formula & space group & case & theory & remark & result \\
\hline
TiCrCo$_{2}$ & P4/mmm, #123 & - & LDA & - & density of states within about 0.4 eV of the Fermi level 0.946 states/eV per atom; spin polarisation near the Fermi level 34.72 %; largest spin moment on one atom 2.134 μB \\
RhAuCu$_{4}$ & F-43m, #216 & neutral gold on the copper site ($\mathrm{Au_{Cu}}$), supercell size: 24 atoms & r2SCAN & - & density of states within about 0.4 eV of the Fermi level 0.419 states/eV per atom \\
TiMoCN & P6$_{3}$mc, #186 & - & r2SCAN & - & density of states within about 0.4 eV of the Fermi level 0.399 states/eV per atom; spin polarisation near the Fermi level -7.56 %; largest spin moment on one atom 0.517 μB \\
LaYRh4Si4 & P4/mmm & - & PBEsol & - & density of states within about 0.4 eV of the Fermi level 0.465 states/eV per atom \\
RhPt2Al4 & C2/m & - & PBEsol & - & density of states within about 0.4 eV of the Fermi level 0.179 states/eV per atom \\
Sr$_{3}$ZrFe$_{2}$O$_{9}$ & P-3m1, #164 & neutral oxygen monovacancy ($\mathrm{V_{O}}$) (next to 1 Fe and 1 Zr), supercell size: 45 atoms & BEEF-vdW & - & density of states within about 0.4 eV of the Fermi level 0.251 states/eV per atom; spin polarisation near the Fermi level -42.49 %; net spin moment of the cell 21.97 μB; largest spin moment on one atom 3.203 μB \\
Co$_{2}$WSi$_{2}$ & I4/mmm, #139 & molybdenum on the tungsten site ($\mathrm{Mo_{W}}$), 1 out of 5 & HSE06 & - & density of states within about 0.4 eV of the Fermi level 0.412 states/eV per atom \\
Nb$_{14}$WRh & Cmmm, #65 & neutral tungsten on the niobium site ($\mathrm{W_{Nb}}$) (site 3 of 6), supercell size: 32 atoms & PBEsol & - & density of states within about 0.4 eV of the Fermi level 1.009 states/eV per atom \\
V$_{5}$S$_{4}$ & I4/m, #87 & iodine on the sulfur site ($\mathrm{I_{S}}$), 1 out of 12 & rev-vdW-DF2 & - & density of states within about 0.4 eV of the Fermi level 0.714 states/eV per atom \\
Ag$_{3}$Cu$_{2}$Al & P3m1, #156 & - & PBEsol & - & density of states within about 0.4 eV of the Fermi level 0.285 states/eV per atom \\
MgY$_{3}$N & Pm-3m, #221 & neutral nitrogen monovacancy ($\mathrm{V_{N}}$), supercell size: 40 atoms & vdW-DF3-opt2 & - & density of states within about 0.4 eV of the Fermi level 0.930 states/eV per atom \\
Ti4C3Bi & P63/mmc & - & HSE06 & - & density of states within about 0.4 eV of the Fermi level 0.379 states/eV per atom; shear modulus (Hill average) 96.22 GPa; Young's modulus (Hill average) 240.7 GPa; elastic constant C11 360.4 GPa; elastic constant C12 117.8 GPa; elastic constant C13 70.94 GPa \\
Hf$_{5}$ZrN$_{6}$ & Cm, #8 & neutral nitrogen monovacancy ($\mathrm{V_{N}}$) (site 4 of 6), supercell size: 36 atoms & HSE06 & - & density of states within about 0.4 eV of the Fermi level 0.212 states/eV per atom \\
In$_{3}$O$_{4}$ & I4$_{1}$/amd, #141 & silicon on the indium site ($\mathrm{Si_{In}}$) (4-fold site), 1 out of 12 & LDA & - & density of states within about 0.4 eV of the Fermi level 0.151 states/eV per atom \\
V$_{7}$Ge & Pm-3, #200 & indium on the germanium site ($\mathrm{In_{Ge}}$), 1 out of 4 & LDA & - & density of states within about 0.4 eV of the Fermi level 1.121 states/eV per atom \\
Y$_{6}$In$_{2}$CO & Fm-3m, #225 & neutral interstitial indium ($\mathrm{In_{i}}$), supercell size: 30 atoms & PBEsol & - & density of states within about 0.4 eV of the Fermi level 0.472 states/eV per atom \\
C15 TaV$_{2}$ & Fd-3m, #227 & lithium on the vanadium site ($\mathrm{Li_{V}}$), 1 out of 16 & HISS & - & density of states within about 0.4 eV of the Fermi level 0.582 states/eV per atom \\
Mg$_{4}$LaZn & Pmma, #51 & neutral magnesium monovacancy ($\mathrm{V_{Mg}}$) (next to 2 La, 8 Mg and 2 Zn), supercell size: 24 atoms & OFR2 & - & density of states within about 0.4 eV of the Fermi level 0.633 states/eV per atom \\
La$_{2}$Au$_{4}$AgGe$_{3}$ & P-4m2, #115 & neutral silver on the gold site ($\mathrm{Ag_{Au}}$) (site 3 of 3), supercell size: 30 atoms & r2SCAN+rVV10+SOC & - & density of states within about 0.4 eV of the Fermi level 0.406 states/eV per atom \\
Mg4RhAu2Ag & R-3m & Cd substituting for Mg (next to 3 Ag, 4 Au, 6 Mg and 1 Rh), 1 in 16 & HSE06 & - & density of states within about 0.4 eV of the Fermi level 0.273 states/eV per atom \\
TaPd & P4/nmm & As substituting for Ta, 1 in 16 & HSE06 & - & density of states within about 0.4 eV of the Fermi level 0.359 states/eV per atom \\
Mg3PtPd2Zn3 & P-62m & neutral Mg vacancy, 27-atom cell & HSE06 & - & density of states within about 0.4 eV of the Fermi level 0.289 states/eV per atom \\
FePdAl$_{2}$ & P4/mmm, #123 & silicon on the aluminum site ($\mathrm{Si_{Al}}$), 1 out of 16 & PBEsol & - & density of states within about 0.4 eV of the Fermi level 0.380 states/eV per atom \\
TaWMo$_{2}$Se$_{8}$ & Imm2, #44 & gallium on the molybdenum site ($\mathrm{Ga_{Mo}}$), 1 out of 4 & r2SCAN+D3(BJ)-ATM & doubtful: the cells may differ in a second way, such as a distortion that only some of them made, so their differences needn't come from the stated change & density of states within about 0.4 eV of the Fermi level 0.431 states/eV per atom \\
Y$_{4}$PdGa$_{12}$ & Im-3m, #229 & scandium on the yttrium site ($\mathrm{Sc_{Y}}$), 25% Sc doping & PBEsol & - & density of states within about 0.4 eV of the Fermi level 0.269 states/eV per atom \\
NbPtSi & Pnma, #62 & iron on the platinum site ($\mathrm{Fe_{Pt}}$), 1 out of 8 & PBEsol & - & density of states within about 0.4 eV of the Fermi level 0.555 states/eV per atom \\
infinite-layer SrCuO$_{2}$ & - & molybdenum on the strontium site ($\mathrm{Mo_{Sr}}$), 1 out of 8 & HSE06 & - & density of states within about 0.4 eV of the Fermi level 0.114 states/eV per atom; spin polarisation near the Fermi level 0.66 % \\
HfWN & P3m1, #156 & neutral tungsten on the hafnium site ($\mathrm{W_{Hf}}$), supercell size: 27 atoms & rev-vdW-DF2 & - & density of states within about 0.4 eV of the Fermi level 0.414 states/eV per atom \\
TaW2MoP4 & P-6m2 & - & r2SCAN+SOC & - & density of states within about 0.4 eV of the Fermi level 0.387 states/eV per atom \\
Nb$_{4}$Ag$_{3}$ & P6/mmm, #191 & - & SOGGA11 & - & density of states within about 0.4 eV of the Fermi level 1.001 states/eV per atom \\
Sr2Ag3GaAl4 & P-4m2 & - & LDA & - & density of states within about 0.4 eV of the Fermi level 0.467 states/eV per atom \\
FeCo4Al3 & P4/mmm & - & TM & - & density of states within about 0.4 eV of the Fermi level 0.382 states/eV per atom; spin polarisation near the Fermi level 15.87 %; largest spin moment on one atom 2.812 μB \\